Calculated properties

amorphous InGaZnO4 cooled from the melt at 3 K/ps, Zn atom (bonded to 4 O; 3.31 Å from the defect) at an O vacancy (charge 0; the missing O was bonded to 1 In, 1 Ga and 2 Zn; nearest metals Zn at 1.4 Å, Zn at 1.7 Å, In at 2.3 Å, Ga at 2.7 Å and Ga at 3.1 Å) by r²SCAN (remark: such values missed their lab check; a learned potential made the glass; includes a lasting rearrangement of the glass) -> quadrupole coupling C_Q of ⁶⁷Zn -26.9 MHz, field-gradient asymmetry η 0.72
gas-phase reaction ZnMe(vinyl) → ZnHMe + C2H2 by transition-state theory on CCSD(T)//PBE0-D3(BJ) (remark: not checked against measurements) -> log10 of the high-pressure rate constant in s⁻¹ (200 °C) -13.3, log10 of the high-pressure rate constant in s⁻¹ (300 °C) -8.6, log10 of the high-pressure rate constant in s⁻¹ (400 °C) -5.3
the gas-phase dissociative ionization e⁻ + IrO2F2 → IrO2F⁺ + F + 2 e⁻ by CCSD(T)//ωB97X-D3(BJ) (remark: not checked against measurements; some of this molecule's thresholds have a large triples correction; spin-contaminated) -> thermochemical threshold energy at 0 K 12.88 eV
gaseous In(hmds), name: (bis(trimethylsilyl)amido)indium by ωB97M-V//ωB97X-D3(BJ) (remark: not checked against measurements) -> vertical ionization energy 8.14 eV, adiabatic ionization energy 7.63 eV, vertical electron affinity 0.09 eV, adiabatic electron affinity 0.33 eV, anion vertical detachment energy 0.48 eV
pair of neutral Ne and Sc atoms in vacuum, lowest potential curve found, separated-atom asymptote set to zero by scalar-relativistic MP2 (remark: not checked against measurements) -> interaction energy (0.9 Å apart) 70.61 eV, interaction energy (1 Å apart) 48.23 eV, interaction energy (1.1 Å apart) 32.68 eV, interaction energy (1.2 Å apart) 21.71 eV, interaction energy (1.3 Å apart) 14.19 eV, interaction energy (1.4 Å apart) 9.201 eV
Ir (Fm-3m), copper replacing iridium at the 60-degree (1/2)⟨110⟩ dislocation, slip vector 1/2⟨110⟩ on (111), line sense along ⟨110⟩, one defect per 8.1 Å of dislocation length by PBEsol -> distance from Cu to its nearest atom (at the core) 2.54 Å, Löwdin charge of Cu (at the core) 0.56 e, distance of its best site from the core's centre 6.2 Å, excess Voronoi volume of its best site in the clean core -1.8 %
ZnF2 (110), reaction Zn* + 2 F* + 2 pyridine(g) → Zn vacancy + ZnF2(py)2(g) (py = pyridine) at a top Zn atom (originally bonded to 5 F), 1.65 nm² surface cell by HSE06-D3(BJ)//r2SCAN+rVV10 (remark: not checked against measurements) -> overall reaction energy per atom removed 1.55 eV
amorphous indium tungsten zinc oxide with In:W:Zn = 3:1:2 by HSE06 (remark: a learned potential made the glass; not checked against measurements; this method's gaps are too narrow, to judge by measurements on In-Ga-Zn oxides; larger cells give narrower gaps) -> computed gap with tail states 2.92 eV
cyclo[C(CH2CH3)CH2CH2CH2CHCH] adsorbed on Ru(0001) by RPBE//rev-vdW-DF2 (remark: the same calculation in rev-vdW-DF2 missed its lab check) -> formation energy (against CH4(g) and H2(g)) 8.04 eV
dissociation of adsorbed CH3CH(CH)OH into adsorbed CH3CH(C)OH and H on Co(0001) by r2SCAN+rVV10//rev-vdW-DF2 (remark: not checked against measurements) -> reaction energy (each species adsorbed separately) -0.12 eV
HfRuSi (Ima2), crystal structure from r2SCAN, cell edges c, a, b in order of increasing length by PBEsol + Boltzmann transport with a constant mean free path (remark: not checked against measurements) -> transverse orbital magnetoresistance Δρ/ρ (averaged over three axes, with field times mean free path at 100 T nm) 1.9 %, transverse orbital magnetoresistance Δρ/ρ (averaged over three axes, with field times mean free path at 1000 T nm) 43 %, longitudinal orbital magnetoresistance Δρ/ρ (averaged over three axes, with field times mean free path at 100 T nm) 0.55 %, longitudinal orbital magnetoresistance Δρ/ρ (averaged over three axes, with field times mean free path at 1000 T nm) 10 %
Ga2O3 in the amorphous phase, Ga atom (bonded to 4 O; to 5 O without the defect; 3.86 Å from the defect) at an O vacancy (charge 0; the missing O was bonded to 3 Ga; nearest metals Ga at 1.2 Å, Ga at 1.9 Å, Ga at 2.5 Å, Ga at 3.3 Å and Ga at 3.4 Å) by r²SCAN (remark: not checked against measurements; a learned potential made the glass; includes a lasting rearrangement of the glass; with the core hole its sign may differ) -> initial-state Ga 1s binding-energy shift (relative to its element's mean in the defect-free film) -0.23 eV, initial-state Ga 1s binding-energy shift (relative to the same atom without the defect) -0.12 eV